Computed values

Tl4S5Te [I4/m, no. 87] by DFT-PBEsol -> density of states within about 0.2 eV of the Fermi level 0.516 states/eV per atom
Ti4CuNi2Pt [P4mm, no. 99], cell parameters taken from PtNi2CuAl4 by DFT (LDA) -> density of states within about 0.2 eV of the Fermi level 1.361 states/eV per atom
Pt2Mo-type VNi2 [Immm] by r²SCAN+rVV10 -> density of states within about 0.2 eV of the Fermi level 0.808 states/eV per atom, mean Fermi velocity 3.658 10⁵ m/s
SnHfZrTe6 [P3m1, no. 156] by DFT (r2SCAN) -> density of states within about 0.2 eV of the Fermi level 0.207 states/eV per atom